{"formula": "Cs2GeCl2F2", "sg": "Pnma", "case": "(201) surface", "xc": "r2SCAN+rVV10", "remark": "perhaps lowered by a distortion", "surface energy [J/m2]": 0.16}
{"formula": "CuAu-ordered copper thiogallate", "sg": "P-4m2", "case": "(113) surface", "xc": "DFT-r2SCAN", "surface energy [J/m2]": 0.60}
{"formula": "CsAlTe2", "sg": "C2/c", "case": "(001) surface", "xc": "r2SCAN+rVV10", "surface energy [J/m2]": 0.23}
{"formula": "TaVTc2", "sg": "Fm-3m", "case": "(110) surface", "xc": "DFT-r2SCAN", "surface energy [J/m2]": 3.15}
{"formula": "shandite-type Co3InSnS2", "case": "(10-17) surface, no spin", "xc": "DFT-r2SCAN", "remark": "may be polar", "surface energy [J/m2]": 1.25}
{"formula": "TiVTc4", "sg": "P4/mmm", "case": "(111) surface", "xc": "DFT-PBEsol", "surface energy [J/m2]": 3.20}
{"formula": "manganese hexafluorozirconate", "sg": "R-3", "case": "(01-12) surface", "xc": "r2SCAN+U+rVV10", "surface energy [J/m2]": 0.46}
{"formula": "NaTiPdAgBi2", "sg": "I212121", "case": "(100) surface", "xc": "DFT-r2SCAN", "surface energy [J/m2]": 0.40}